Simulation summary

Task: estimate the PBEsol+D3(BJ) result for dialuminum tritelluride (R3).
Answer: average electron effective mass 0.27 m_e

Q: What does PW91 give for Ni (Im-3m) (remark: doubtful: it includes the strain energy of another functional's geometry)?
A: The energy relative to the face-centred cubic (fcc) structure is 98.77 meV atom⁻¹.